Computed values

r2SCAN ΔSCF on r2SCAN+rVV10 geometries predicts that a surface Ru atom (bonded to 9 Ru, and to Cl of the adsorbate; level with the adsorbate-free surface's top heavy atom; one of 3 alike) beside reacted HCl (split into Cl (on Ru) and H (on Ru)) on bare Ru(0001) (coverage 0.99 per nm²) (remark: other products may be lower) has a core-level Ru 3d5/2 binding energy (from the Fermi level, calibrated to one measured line) of 279.73 eV, a core-level Ru 3d5/2 binding-energy shift (relative to the substrate's own line) of -0.26 eV, an initial-state part of the Ru 3d5/2 shift (relative to the substrate's own line) of -0.21 eV and a final-state (screening) part of the Ru 3d5/2 shift (relative to the substrate's own line) of -0.05 eV.